LDA predicts that t-phase Hf0.75Zr0.25O2 (space group P42/nmc) with 3.12 cation% Si (zero external stress, random alloy modelled by one Hf23Zr8SiO64 SQS) (remark: not checked against measurements) has a theoretical energy gap (counting any defect levels) of 4.20 eV.

r2SCAN molecular dynamics predicts that the recoil ejection of AlF from the surface of surface obtained by adding 8.9 F atoms per nm² to bare Al(110) (whole AlF group kicked away from the surface along its normal, ligands shared with neighbours included, 7 Al-Al and 1 F-Al surface bonds, Al 4.31 Å below the topmost atom, 0.90 nm² slab cell at 0 K, single trajectory, 6.032 eV recoil) has a rise in potential energy 592.42 fs into the simulation of 4.32 eV and a rise in potential energy 621.84 fs into the simulation of 4.25 eV.

r2SCAN+rVV10//rev-vdW-DF2 gives the reaction Hf(MeCp)N* + H* → HfN* + MeCpH* on Hf/N-terminated HfN(100) (MeCpH: 1-methylcyclopentadiene) (remark: this method puts whole depositions too far uphill) a ΔE_r (each adsorbed species calculated separately) of 1.30 eV.

rev-vdW-DF2 gives H2 adsorbed on Mo(110) already carrying 12.5 NH adsorbates per square nanometre (periodic surface cell of 1.12 square nanometres) (remark: this method missed its lab check on clean surfaces; it may split as it lands; it binds differently on the clean surface) an adsorption energy difference from the bare surface (positive if weaker) of 0.30 eV.

LAK on r2SCAN geometries predicts that a Zn atom (bonded to 4 O at 1.90 to 2.07 Å) in amorphous In-Zn-O with In:Zn = 1:5 (defect-free, melt-quenched sample 5) (remark: such values missed their lab check; a learned potential made the glass) has a QCC C_Q for Zn-67 of 25.2 MHz.

r2SCAN+rVV10 predicts that the etch reaction SrF2(s) + 2 HCOOH(g) → Sr(HCOO)2(g) + 2 HF(g) of bulk crystalline SrF2 [Fm-3m] has an overall reaction energy, normalized per atom removed of 3.83 eV.

PBEsol on r2SCAN geometries gives interstitial Zn in amorphous MgSiO3 (+2 charge state, Fermi level at the middle of the gap, averaged over supercells using the most stable site in each) (remark: not checked against measurements; a learned potential made the glass) an incorporation energy with respect to bulk Zn of -0.24 eV and a formation energy with μ_Zn set to the energy of an isolated Zn atom of -1.82 eV.

r2SCAN predicts that heavily doped AlSb (F-43m) with 1.56% substitution of Sb by C ([C] = 2.7×10²⁰ cm⁻³) (neutral dopants in a periodic supercell, lattice constants fixed at the undoped r2SCAN+rVV10 values, without SOC) (remark: not checked against measurements) has a Fermi level position below the valence band maximum of the undoped host at the same hole concentration with a jellium background of 0.110 eV.

r2SCAN+rVV10 predicts that HF-modified α-Al2O3(1-102) (0.8 molecules/nm² adsorbed on the bare surface) (in-plane supercell area: 1.22 nm2) (remark: from a provisional projection) has an initial mean ICOHP of intact O–Al backbonds, surface O later bonded to 1 added H of -5.51 eV and an ICOHP_avg,after of retained O–Al back bonds for surface O coordinated by 1 added H of -3.87 eV.

PBEsol gives hcp Ru (11-24)[1-100] symmetric tilt grain boundary containing In (one impurity atom per 0.65 nm²) (remark: only its sign in r2SCAN was checked against measurements) a change in Griffith work of interfacial separation per solute atom (Rice-Wang, negative if embrittling), solute at the energetically preferred site on either fracture surface of -1.92 eV.

r2SCAN+rVV10 gives perovskite CaTiO3 with 1 In for Ti and 1 F for O in 8 formula units (lowest arrangement found, stress-free, space group P1) (remark: not checked against measurements) a mean bond distance around Ca of 2.448 Å, a smallest nearest-neighbor distance around Ca of 2.263 Å, a CN_eff(Ca) of 7.3, a maximum Ca displacement from the ideal position of 0.36 Å, a mean bond distance around Ti of 1.949 Å and a smallest nearest-neighbor distance around Ti of 1.787 Å.

RPBE//r2SCAN+rVV10 predicts that AlN(0001) carrying 0.75 F per outermost Al atom, with 2.0 N/nm² each replaced by 3 F (in-plane supercell area: 1.00 nm2) (remark: a rebuilt layer, which a real surface needn't reach; the polar slab has an unscreened field) has a vacuum level offset between the modified and unmodified surfaces (modified minus unmodified), referenced to the bulk-like region of the slab of -0.46 eV.

ωB97X-D3(BJ) gives the product complex of the gas-phase ligand exchange RhF6 + SiCl4 → RhClF5 + SiCl3F (quartet) a scissile Rh–F bond distance of 3.81 Å, a Mayer bond order (MBO) of the Rh–F bond cleaved during the reaction of 0.00, a scissile Si–Cl bond distance of 3.65 Å, a Mayer bond order (MBO) of the Si–Cl bond cleaved during the reaction of 0.00, a Rh-Cl bond distance (bond that forms during the reaction) of 2.39 Å and a MBO of the Rh–Cl bond that forms in the reaction of 0.60.

RPBE on r2SCAN geometries gives Fe diffusion by exchange with a vacancy in molybdenum monocarbide (MoC) [No. 187] (replacing carbon, with a carbon-site vacancy as its partner) (remark: not checked against measurements; a lower path may be missing; activation energies built on it missed their lab check) a migration energy in the (001) plane of 2.42 eV, an upper-bound activation energy for migration in three dimensions of 4.12 eV and a peak energy of the highest impurity–vacancy exchange step, measured from the most strongly bound impurity–vacancy pair of 2.36 eV.

dielectric-dependent range-separated hybrid r2SCAN predicts that O on Te's site beside O on Te's site across the layer in free-standing monolayer 2H-MoTe2 has a favoured charge state q for E_F in the middle of the gap of 0.00 e, a maximum stable defect charge q_max of 0.00 e and a most negative stable charge state of -1 e.

r2SCAN+rVV10 on rev-vdW-DF2 geometries gives an ordered monolayer of the thiol C8H18S (R-SH → RS* + ½ H2, R = octyl) on bare TiC(100) (5.36 molecules per nm², 1 per cell) (remark: not checked against measurements) a per-molecule reaction energy ΔE_r (from the uncoated surface and gaseous reactant, ΔE_r < 0 favorable) of -1.26 eV and a surface work function prior to functionalisation of 4.54 eV.

r2SCAN predicts that In migration by the vacancy mechanism in TaN [P-6m2] (on N's site, paired with a vacancy of N) (remark: not checked against measurements; may not be converged with the cell's size; a structure wasn't relaxed in its final electronic state) has an E_b(solute–vacancy), with E_b > 0 for attraction of 1.01 eV.

r2SCAN predicts that interstitial He (He_i) diffusion in zircon-type hafnium silicate (path: the lowest for long-range travel along one line, charge 0) (remark: not checked against measurements) has a migration energy E_m at ΔV/V_0 = -1.5% (hydrostatic) of 0.062 eV, a migration energy E_m at ΔV/V_0 = +1.5% (hydrostatic) of 0.052 eV, an E_m at -2% biaxial (001) in-plane strain of 0.081 eV, an E_m at +2% biaxial (001) in-plane strain of 0.039 eV, a diffusion barrier for the most favourable orientation under uniaxial [100] loading, strain -1% of 0.088 eV and a diffusion barrier for the most favourable orientation under uniaxial [100] loading, strain +1% of 0.076 eV.

r2SCAN gives Ni diffusion by exchange with a vacancy in titanium aluminum carbide Ti2AlC [No. 194] (replacing aluminum, with an aluminum-site vacancy as its partner) a Q_Bader(Ni), lowest-energy state of -1.80 e, a Ni magnetic moment in the lowest-energy configuration of 0 Bohr magnetons, a defect-induced volume change upon relaxation, lowest-energy state of -4.2 Å3, a shortest Ni-Al distance in the lowest-energy state of 2.48 Å and a shortest Ni-Ti distance in the lowest-energy state of 2.72 Å.

r2SCAN predicts that interstitial H in zinc-blende GaP [F-43m] (net spin 0 μB at charge +1 and 1 μB at charge 0, in a metastable form at charge 0) (remark: one charge is never the lowest (negative U)) has a generalized coordinate change ΔQ, charge states +1/0 of 2.14 amu^½ Å and a peak atomic displacement for the +1/0 charge-state pair of 0.19 Å.

LAK on r2SCAN geometries predicts that an O atom (bonded to 1 In and 3 Ga at 1.93 to 2.19 Å) in amorphous In-Ga-Zn-O (In:Ga:Zn = 1:4:1) (defect-free, melt-quenched sample 5) (remark: such values missed their lab check; a learned potential made the glass) has a ¹⁷O quadrupole coupling constant (C_Q) of 1.38 MHz.

RPBE on rescaled rev-vdW-DF2 geometries gives Cl diffusing inward at the Al-terminated γ-TiAl(110) surface (indices of the four-atom cell, 1.5 Cl atoms/nm², from its most stable site on the surface to that up to 2.15 Å deep) (remark: not checked against measurements; the saddle leads to a state with a displaced host atom) an overall ΔE‡ (no ZPE correction) of 4.30 eV.

RPBE//rev-vdW-DF2 gives Ni(CO)4(g) + 2 O2(g) → Ni(s) + 4 CO2(g) (remark: this method missed its lab check, putting depositions too far uphill) an electronic energy change of the reaction, ΔE of -9.59 eV, a Gibbs free energy of reaction at 200 °C and 1 bar partial pressure of each gas of -9.69 eV, a Gibbs free energy of reaction at 300 °C and 1 bar partial pressure of each gas of -9.73 eV and a Gibbs free energy of reaction at 400 °C and 1 bar partial pressure of each gas of -9.77 eV.

ωB97X-V gives the transition state of the gas-phase reaction MoOCl4 + Si(CH3)(OSiH3)3 → Mo(OSi(OSiH3)3)(CH3)Cl4 (singlet path; second reactant: a molecular model of a methyl; surface modeled: a low-k organosilicate) an absolute value of the imaginary frequency of 312 cm⁻¹, a length of the additional Mo-Si bond between the two reactants of 3.03 Å, a Mayer bond order of the additional Mo–Si bond between the two reactants of 0.18 and a sum of Hirshfeld atomic charges Σq over the fragment from reactant 1 of -0.05 e.

r2SCAN+rVV10 gives the reaction CH3(g) + H* → CH4(g) (abstraction by a radical) at a surface Ge atom on H-terminated Ge(111) (1.25 nm² simulation cell) (remark: not checked against measurements; its electronic state is in doubt) a reaction energy to the adsorbed product state, referenced to the separated reactants, before desorption of -1.60 eV and a desorption energy E_des (gaseous product) of 0.09 eV.

optB88-vdW//rev-vdW-DF2 gives the elementary step CCCO* + * → C2* + CO* on Rh(100) (remark: not checked against measurements) a ΔE_r (each adsorbed species calculated separately) of -0.42 eV.

r2SCAN with HSE06 band edges gives a substitutional Gd dopant in silicon (Si) (remark: not converged with the cell's size; a charge may not be stable; unreliable, as a larger cell changes the relaxation energy greatly; this method missed its lab check on levels) a Franck–Condon shift for hole capture at charge -1 of 0.23 eV.

harmonic transition-state theory on optB88-vdW//rev-vdW-DF2 predicts that SiI2N(C(CH3)(NCH(CH3)2))(CH(CH3)2)* decomposition to SiI2* and iPr-amd* on CoSi2(110) with Co/Si termination (iPr-amd: N,N'-diisopropylacetamidinate) (remark: the same calculation in rev-vdW-DF2 missed its lab check on barriers; further bonds break past the saddle) has a log10 of the forward rate constant in s⁻¹ at 200 °C of 4.5, a log10 of the forward rate constant in s⁻¹ at 300 °C of 5.9 and a log10 of the forward rate constant in s⁻¹ at 400 °C of 6.8.

transition-state theory on PBEsol with r2SCAN+rVV10's prefactor gives a lone Mg adatom on stepped Ir(111) at the B step (triangular microfacet) (remark: the same calculation in r2SCAN+rVV10 missed its lab check on barriers) a jump rate per path parallel to the step at its foot, 25 °C of 3.6e+07 s⁻¹, a jump rate per path parallel to the step at its foot, 100 °C of 3.3e+08 s⁻¹, a jump rate per path parallel to the step at its foot, 250 °C of 4.3e+09 s⁻¹ and a jump rate per path parallel to the step at its foot, 400 °C of 1.8e+10 s⁻¹.

harmonic transition-state theory on rev-vdW-DF2 predicts that SiH4(a) → SiH3(a) + H(a) on Si-terminated Mo3Si(110) predosed to a coverage of 7.4 Br atoms/nm² (periodic surface cell of 1.35 square nanometres) (remark: this method missed its lab check on clean surfaces' barriers) has a log10 of the forward rate constant in s⁻¹ at 200 °C of 3.8, a log10 of the forward rate constant in s⁻¹ at 300 °C of 5.0, a log10 of the forward rate constant in s⁻¹ at 400 °C of 5.8 and a log10 of the reactive sticking coefficient at 300 °C, neglecting site blocking by the layer of -7.2.

HSE06 ΔSCF on r2SCAN geometries gives a Zn atom (neighbours O at 1.94, 1.96 and 2.00 Å; H at 1.62 Å; nearest metal Zn at 3.11 Å; 1.62 Å from the defect) at interstitial H (charge -1; as H on metal; nearest metals Zn at 1.6 Å, Zn at 1.9 Å, In at 2.2 Å, Zn at 3.0 Å and Zn at 3.1 Å) in amorphous In-Zn-O with In:Zn = 1:3 (remark: not checked against measurements; a learned potential made the glass; usually not the lowest form at this charge; without the cell's charged background, about 0.2 eV higher per unit of positive charge) an E_B(Zn 2p) − ⟨E_B(Zn 2p, defect-free film)⟩ of -0.01 eV.

transition-state theory on RPBE//r2SCAN+rVV10 gives the reaction O-H* + (O)2Zr(NEtMe)2* → (O)3Zr(NEtMe)* + HNEtMe (later ligand exchange; following O-H* + Zr(NEtMe)4 → O-Zr(NEtMe)3* + HNEtMe and then O-H* + O-Zr(NEtMe)3* → (O)2Zr(NEtMe)2* + HNEtMe; the grafted Zr is bonded to four O of the surface) on hydroxylated monoclinic ZrO2(-111), with 4.5 bridging OH per nm² (1.33 nm² cell) (remark: r2SCAN+rVV10 missed its lab check on barriers; may be largely strain; the products lie above the transition state) a log k (k in s⁻¹) for crossing the barrier from an intermediate, 100 °C of 3.7, a log k (k in s⁻¹) for crossing the barrier from an intermediate, 200 °C of 5.5, a log k (k in s⁻¹) for crossing the barrier from an intermediate, 300 °C of 6.8 and a log k (k in s⁻¹) for crossing the barrier from an intermediate, 400 °C of 7.6.